LDA gives Mg₄SeSTe₂ (space group No. 82) a formation energy of -1.09 eV atom⁻¹.